Calculated properties

FrIBr2 (R-3m) was studied in r²SCAN+rVV10 shifted to the HSE06 gap, where its calculated excess of the optical onset over the energy gap equals 0.37 eV, its photon energy at which the direct absorption coefficient reaches 10 μm⁻¹ equals 4.28 eV, its direct absorption coefficient at 589 nm equals 0.00 per μm and its ideal solar cell efficiency η (thickness L = 0.5 μm, direct absorption) equals 2.6 %. TlSr3NiO6 (C2/c) was studied in r²SCAN+U shifted to the HSE06 gap, where its calculated excess of the optical onset over the energy gap equals 0.20 eV, its photon energy at which the direct absorption coefficient reaches 10 μm⁻¹ equals 3.36 eV, its direct absorption coefficient at 589 nm equals 0.00 per μm and its ideal solar cell efficiency η (thickness L = 0.5 μm, direct absorption) equals 8.8 %.